Simulation summary

When the Mg4Ta2O9(0001) (P-3c1)/InSb(111)A (F-43m) heterojunction is calculated with r2SCAN+rVV10 with HSE06 band edges, the ΔE_v (film relative to the substrate) is -4.14 eV and the ΔE_c (film relative to the substrate) is 1.65 eV. When SnTe(100) (Fm-3m)/GeSb2Te4(0001) (R-3m), lattice match 2 is calculated with r2SCAN+rVV10, the interfacial work of separation is 0.361 J/m², the d_min (film–substrate) is 3.35 angstrom and the interface dipole is -0.141 eV.